Simulation summary

zircon-type SmAsO4, temperature: 300 K
functional: DFT (r2SCAN)
frequency at which the normalised accumulated lattice thermal conductivity reaches 50%: 64 cm^-1
frequency at which the normalised accumulated lattice thermal conductivity reaches 90%: 163 cm^-1

Cr2CdSe4 spinel, temperature: 300 K
functional: DFT (r2SCAN)
frequency at which the normalised accumulated lattice thermal conductivity reaches 50%: 38 cm^-1
frequency at which the normalised accumulated lattice thermal conductivity reaches 90%: 106 cm^-1

Y2MnTe4 (yttrium manganese telluride) [Fd-3m, #227], temperature: 300 K
functional: r2SCAN+rVV10
frequency at which the normalised accumulated lattice thermal conductivity reaches 50%: 26 cm^-1
frequency at which the normalised accumulated lattice thermal conductivity reaches 90%: 68 cm^-1

Cr3Se3S [Cm, #8], temperature: 300 K
functional: DFT (r2SCAN)
frequency at which the normalised accumulated lattice thermal conductivity reaches 50%: 65 cm^-1
frequency at which the normalised accumulated lattice thermal conductivity reaches 90%: 130 cm^-1

Cr3BO6 [Pnma, #62], temperature: 600 K
functional: r2SCAN+U
frequency at which the normalised accumulated lattice thermal conductivity reaches 50%: 107 cm^-1
frequency at which the normalised accumulated lattice thermal conductivity reaches 90%: 210 cm^-1

MoBaSbO6 [P312, #149], temperature: 300 K
functional: r2SCAN+U
frequency at which the normalised accumulated lattice thermal conductivity reaches 50%: 54 cm^-1
frequency at which the normalised accumulated lattice thermal conductivity reaches 90%: 226 cm^-1

MgPt3O6 [Cmmm], at 600 K
functional: DFT (r2SCAN)
frequency at which the normalised accumulated lattice thermal conductivity reaches 50%: 77 cm^-1
frequency at which the normalised accumulated lattice thermal conductivity reaches 90%: 204 cm^-1

bcc Cr, temperature: 300 K
functional: DFT (r2SCAN)
frequency at which the normalised accumulated lattice thermal conductivity reaches 50%: 183 cm^-1
frequency at which the normalised accumulated lattice thermal conductivity reaches 90%: 256 cm^-1

TiFe3Bi3BaO12 [R3, #146], temperature: 300 K
functional: r2SCAN+U
frequency at which the normalised accumulated lattice thermal conductivity reaches 50%: 39 cm^-1
frequency at which the normalised accumulated lattice thermal conductivity reaches 90%: 165 cm^-1

Ba2FeS3 [Pnma], at 600 K
functional: r2SCAN+rVV10
frequency at which the normalised accumulated lattice thermal conductivity reaches 50%: 39 cm^-1
frequency at which the normalised accumulated lattice thermal conductivity reaches 90%: 93 cm^-1

CuAlS2 (copper aluminum sulfide) [P-4m2, #115], temperature: 300 K
functional: DFT (r2SCAN)
frequency at which the normalised accumulated lattice thermal conductivity reaches 50%: 45 cm^-1
frequency at which the normalised accumulated lattice thermal conductivity reaches 90%: 136 cm^-1

Zr2CaTeO8 [Cmmm, #65], temperature: 300 K
functional: DFT (r2SCAN)
frequency at which the normalised accumulated lattice thermal conductivity reaches 50%: 82 cm^-1
frequency at which the normalised accumulated lattice thermal conductivity reaches 90%: 221 cm^-1

CaMgNiF6 (calcium magnesium nickel fluoride) [P-31c, #163], temperature: 300 K
functional: r2SCAN+U
frequency at which the normalised accumulated lattice thermal conductivity reaches 50%: 71 cm^-1
frequency at which the normalised accumulated lattice thermal conductivity reaches 90%: 200 cm^-1

Sr6NiRu2O12 (strontium nickel ruthenium oxide) [C2/m, #12], temperature: 600 K
functional: r2SCAN+U
frequency at which the normalised accumulated lattice thermal conductivity reaches 50%: 56 cm^-1
frequency at which the normalised accumulated lattice thermal conductivity reaches 90%: 310 cm^-1

Ba3CoTa2O9 [P-3m1], at 600 K
functional: r2SCAN+U
frequency at which the normalised accumulated lattice thermal conductivity reaches 50%: 71 cm^-1
frequency at which the normalised accumulated lattice thermal conductivity reaches 90%: 325 cm^-1

AlInCu2Se3S [P1, #1], temperature: 300 K
functional: DFT (r2SCAN)
frequency at which the normalised accumulated lattice thermal conductivity reaches 50%: 29 cm^-1
frequency at which the normalised accumulated lattice thermal conductivity reaches 90%: 53 cm^-1